Computed values

ordered In0.5Ga0.5P0.5Sb0.25As0.25 in Pm | DFT-LDA | formation energy referenced to the Pmc21 phases of InGaPSb and InGaPAs: 11.04 meV/atom